| Compound | Symmetry | System | Functional | Remark | Result |
|---|---|---|---|---|---|
| ZrO$_{2}$:Sc (Pca2₁, 6.25% cation-site substitution, 1.56% of O sites vacant for charge balance) | - | (111) film with ε$_{xx}$ = ε$_{yy}$ = +2% in the film plane, one quasirandom Zr$_{30}$Sc$_{2}$O$_{63}$ supercell, monodomain, index 1 for the long axis, index 3 for the polarization direction relative to fluorite | r²SCAN | not checked against measurements | elastic constant C44 70 GPa; elastic constant C55 47 GPa; elastic constant C66 87 GPa |
| SiHN(CH$_{3}$)$_{2}$(a) → SiN(CH$_{3}$)$_{2}$(a) + H(a) on the Si-terminated (111) face of NiSi$_{2}$ | - | - | rev-vdW-DF2 | this method missed its lab check | activation barrier from the adsorbed reactant 0.49 eV |
| one N atom replacing one O atom in amorphous In-Ga-Zn oxide (In:Ga:Zn atomic ratio 1:1:2) | - | O site originally coordinated by Ga (1.88 Å) and three Zn (2.02, 2.07 and 2.08 Å) | HSE | a learned potential made the glass; not checked against measurements, and a related check on crystals missed; one site in one model; may include the glass's own relaxation; includes a lasting rearrangement of the glass | transition level above valence band (+1/-1) 0.98 eV |
| InGaZnO$_{4}$ (amorphous) | - | O atom (bonded to 2 In, 1 Ga and 1 Zn; 2.67 Å from the defect) at interstitial H (charge -1; as H on metal; nearest metals Zn at 1.7 Å, Zn at 1.8 Å, In at 2.2 Å, Zn at 2.5 Å and In at 3.2 Å) | HSE06 on r2SCAN geometries | such values missed their lab check; a learned potential made the glass; usually not the lowest form at this charge | quadrupole coupling C_Q of ¹⁷O 1.57 MHz |
| aqueous cleavage of the Ga-O bond of Ga(OH)2(H2O)-OZn(OH)(H2O)2 (a cluster model of an oxide of In, Ga, Zn or Sn, such as IGZO or ITO) by oxalic acid | - | microsolvated by 3 extra waters, 1 mol/L etchant, metal binds the entering ligand first | PBE0-D3(BJ)/SMD//B3LYP-D4 | this method missed its lab check; no saddle was found, so a constrained structure stands in for it; includes the metal's uptake of water; the metal may hold too few waters; forms with a further bridge, which can be much lower, were left out | Gibbs energy of the second transition state relative to the separated reactants (Ga-O forms, 25 °C) -45.2 kJ/mol; Gibbs energy of the fourth transition state relative to the separated reactants (Ga-O breaks, 25 °C) -35.4 kJ/mol |
| Ga-Zn-O in the amorphous phase (Ga:Zn at. ratio 5:1) | - | Zn atom (bonded to 4 O at 1.92 to 2.05 Å), pristine, quenched model 2 | HSE06 on r2SCAN geometries | such values missed their lab check; a learned potential made the glass | quadrupole coupling C_Q of ⁶⁷Zn 44.2 MHz |
| F/NH-terminated amorphous Si$_{3}$N$_{4}$ (4.3 F nm⁻², 4.3 NH nm⁻²) | - | reaction N-H* + MoCl5 → N-MoCl4* + HCl, 1.16 nm² supercell, gas pressure 10 Pa | transition-state theory on optB88-vdW//r2SCAN+rVV10 | r2SCAN+rVV10 missed its lab check on sticking probabilities; its edge-sharing tetrahedra may be unusually reactive; one patch of a glass that a learned potential made; the slab has a lower form | Arrhenius activation energy of the reaction from the adsorbed state (250 °C) 0.76 eV; log10 of the rate constant of the reaction from the adsorbed state in s⁻¹ (250 °C) 5.7; log10 of the reverse rate constant in s⁻¹ (250 °C) 4.1; log10 of the reaction probability per collision (250 °C) -3.1 |
| 2H-aluminium nitride | - | aluminum–nitrogen divacancy, charge -1, spin 1/2, about Cs symmetry, nucleus: Al with 4 N at 1.88 to 1.90 Å, 3.02 Å from the atom with the most spin, mean of 2 alike | PBEsol on HSE06 geometries | - | quadrupole coupling eQVzz/h of ²⁷Al -2.15 MHz; net spin on the atom (in its Voronoi cell) 0.003 electrons |
| rhodium aluminide (RhAl) | Pm-3m, cubic | (111) slab, outer planes as cut: Rh/Al/Rh/Al at depths of 0.0/0.9/1.7/2.6 Å | RPBE//rev-vdW-DF2 | not checked against measurements | surface energy (at mid-range chemical potentials) 2.14 J/m² |
| bcc molybdenum | - | interstitial H (H$_{\mathrm{i}}$) diffusion, path: the lowest for long-range travel | RPBE | - | migration barrier 0.16 eV |
| AlMe2Cl adsorbed on W(110), with half a layer of O in threefold hollows (2×1) | - | coverage 0.88 per nm², reacted: split into AlCH3Cl (on O) and CH3 (on W), 1 Al-C bond opened | vdW-DF2 | not checked against measurements; counts from the monomer, though the vapour can be largely dimers; other products may be lower | reactive adsorption energy from the gas (negative if exothermic) -1.51 eV |
| one F atom replacing one O atom in amorphous In-Ga-Zn oxide (In:Ga:Zn atomic ratio 1:3:2) | - | charge +1, as a fluoride ion, with F bonded to Ga at 1.91 Å, Zn at 2.15 Å, In at 2.63 Å | r²SCAN | a learned potential made the glass | highest harmonic wavenumber of the defect's atoms, with the host held 406 cm-1; Bader charge of that F -0.80 e |
| gas-phase ion-pair formation e⁻ + MoOCl(OMe) → MoO(OMe)⁺ + Cl⁻ + e⁻ | - | - | ωB97M-V//ωB97X-D3(BJ) | not checked against measurements | thermochemical threshold energy at 0 K 8.37 eV |
| lone rhodium atom on a free-standing one-layer 1H-MoS$_{2}$ membrane with a top-side S vacancy dimer | - | where the adatom comes to rest from above, 2D periodic sheet model with 79 atoms | r2SCAN+rVV10 | - | highest filled level relative to the vacuum (on the atom's side) -5.67 eV; lowest empty level relative to the vacuum (on the atom's side) -5.11 eV |
| an SnS-type monolayer of GeSe | - | at +4% strain along the armchair axis with the other axis held, relaxed from a polar start | GGA-PBEsol | not checked against measurements | 2D stress along the armchair axis (positive if tensile) 0.99 N/m; 2D stress along the zigzag axis (positive if tensile) 0.83 N/m |
| gaseous WCl4(OH)⁻ | - | anion of: tetrachloro(hydroxo)tungsten | ωB97M-V//ωB97X-D3(BJ) | - | ground-state spin multiplicity 3 |
| HfCl4 adsorbed on α-quartz SiO2(0001) with 9.7 geminal silanols per nm² | - | coverage 0.70 per nm², intact | HSE06-D3//r2SCAN+rVV10 | the same calculation in r2SCAN+rVV10 missed its lab check | adsorption energy (negative if bound) -1.16 eV |
| bond-breaking step that turns adsorbed AlCl$_{2}$ into adsorbed AlCl plus chlorine adatom on Al/Co-terminated CoAl(110) | - | - | RPBE//rev-vdW-DF2 | - | activation barrier from the adsorbed reactant 0.23 eV |
| (100) 180° domain wall in orthorhombic Pca21 ZrO$_{2}$ | - | with the tetragonal pattern reversed and the polar layers in register, strained across the polar axis by 0% along a and -1.5% along b | r2SCAN+rVV10 | - | mean bond length of Zr (inside a domain) 2.154 Å; mean bond length of Zr (at the wall) 2.166 Å; mean bond length of Zr (at the moving wall's transition state) 2.157 Å |
| a 3-atom Ir cluster on Rh(111) | - | unreacted with the surface | r2SCAN+rVV10 | this method missed its lab check; the slab's magnetism may be an artefact | energy of the heaped or upright form less the flat-lying form 1.20 eV |
| ZrAu$_{4}$ | Pnma, orthorhombic | DFT-r2SCAN optimised structure, b$_{0}$ < a$_{0}$ < c$_{0}$ | r2SCAN + spin-orbit coupling | - | ballistic conductance per area (across the (001) plane) 0.256 ×10¹⁵ S/m²; ballistic conductance per area (across the (100) plane) 0.308 ×10¹⁵ S/m²; ballistic conductance per area (across the (010) plane) 0.418 ×10¹⁵ S/m²; ballistic conductance per area (across the (110) plane) 0.381 ×10¹⁵ S/m²; ballistic conductance per area (across the (101) plane) 0.303 ×10¹⁵ S/m²; ballistic conductance per area (across the (011) plane) 0.403 ×10¹⁵ S/m² |
| (001)-oriented ferroelectric BaTiO$_{3}$ film (P4mm) sandwiched between short-circuited TiC(001) electrodes | - | 16 cation planes thick, ending in TiO2 below and BaO above, rock-salt TiC strained to fit the film, abrupt single-domain model | RPBE on r2SCAN+rVV10 geometries | not checked against measurements; the electrode is strained by up to 8.2% | energy difference between the polarities (polarized up minus down) 0.63 J/m² |
| 4H-SiC (P63mc) doped with gallium to 3.0×10²¹ cm⁻³ (6.25% of the silicon sites) | - | periodically repeated neutral dopants, h site coordinated by 4 C, r2SCAN lattice constants of the pristine host, site symmetry 3m, no SOC | LAK on r2SCAN geometries | not checked against measurements; another form is close in energy, and other methods may prefer it; its carriers are neither clearly free nor bound | shift on doping of the fourth-lowest level into which the conduction band edge splits 0.495 eV; spectral weight of the fourth-lowest level into which the conduction band edge splits 8 % |
| the reaction RhF5* → RhF4* + F* on Si-terminated MnP-type RhSi(011) (axes b < a < c) | - | - | optB88-vdW//rev-vdW-DF2 | the same calculation in rev-vdW-DF2 missed its lab check; the saddle is mainly another motion than the bond's breaking; further bonds break past the saddle | activation barrier from the adsorbed reactant 0.06 eV |